compound; space group; functional; strongest Raman line [cm-1]; strongest Raman line percent of area; strongest Raman line efficiency [×10⁻⁹ per cm per sr]; total Raman efficiency [×10⁻⁹ per cm per sr]; mean electronic permittivity; measured
tetragonal Cu2WSe4; P-42m; r²SCAN+rVV10 and r²SCAN; 272; 48; 3500; 7300; 6.64; -
InAlP2S8; P222; r²SCAN+rVV10 and r²SCAN; 150; 21; 410; 1900; 3.89; -
double perovskite Ca3WO6; -; r²SCAN; 812; 38; 210; 550; 4.04; -
trigonal ZrMo2O8; P-3m1; r²SCAN+rVV10 and r²SCAN; 766; 51; 720; 1400; 3.89; -
ZrGeO4; I41/a; r²SCAN; 374; 26; 130; 500; 4.53; -
hexagonal CaZnOS; P63mc; r²SCAN; 117; 19; 43; 220; 4.44; -
bixbyite Sc2O3; -; r²SCAN; 415; 68; 320; 470; 4.26; electronic permittivity 3.96 (square of refractive index)
kesterite Ag2ZnGeS4; -; r²SCAN; 358; 45; 4000; 9000; 6.48; -
half-Heusler LaPdBi; -; r²SCAN+rVV10 and r²SCAN; 103; 98; 56000; 57000; 19.02; -
orthorhombic CaYAl3O7; Cmm2; r²SCAN; 631; 12; 13; 100; 3.07; -
Ag2Ga2Se3S; C2; r²SCAN; 197; 39; 3100; 8100; 7.33; -
monoclinic Ca2AlTaO6; P21/c; r²SCAN; 851; 37; 120; 340; 4.00; -
orthorhombic SrGeSe2; Pmc21; r²SCAN+rVV10 and r²SCAN; 102; 78; 64000; 82000; 9.65; -
monoclinic Cu2C5NH4SCl; Pc; r²SCAN; 1031; 18; 710; 3900; 4.22; -
MgCrO4; Cmcm; r²SCAN; 985; 26; 320; 1200; 3.49; -
sulvanite-type Cu3VTe4; P-43m; r²SCAN+rVV10 and r²SCAN; 166; 69; 27000; 39000; 10.67; -
rhombohedral AgAsS2; R-3; r²SCAN; 374; 29; 7100; 24000; 7.74; -
BaZn2Ti2O7; Imm2; r²SCAN; 158; 11; 120; 1100; 4.59; -
rhombohedral MgTe; R3m; r²SCAN+rVV10 and r²SCAN; 239; 41; 11; 26; 4.96; -
Ca5Al2Si2N8; Pbcn; r²SCAN; 280; 9; 27; 290; 4.77; -
rhombohedral SrLaSbTe; R3m; r²SCAN+rVV10 and r²SCAN; 146; 81; 7500; 9200; 9.04; -
tetragonal MgHfWO6; P42nm; r²SCAN; 867; 31; 250; 800; 4.74; -
Mg2Ge2As3P; C2; r²SCAN; 209; 21; 1500; 7400; 9.58; -
hexagonal Tl3Ga9O2S13; P-6; r²SCAN; 221; 31; 620; 2000; 5.49; -